Calculated properties

formula  symmetry  functional  remark  mixing energy relative to Cs2AgSbI6 and Rb2AgSbI6 in the P4/mmm structure [meV atom⁻¹]
tetragonal AgRbCsSbI6  P4mm  rev-vdW-DF2  doubtful: it includes the strain energy of another functional's geometry  -0.354